Simulation summary

According to PBE0-D3(BJ), the gas-phase reaction Ru(CO)4(thf) → Ru(CO)4 + THF (thf: tetrahydrofuran) has a Ru-O internuclear distance to the outgoing ligand in the undissociated reactant of 2.191 Å, a Σ(Wiberg-Mayer bond orders) to the leaving ligand of 0.22, a relaxed force constant of the breaking bond of 119 N/m, a net Bader charge on the leaving group in the reactant of 0.09 e and a vertical bond dissociation energy, electronic energy only of 133 kJ/mol.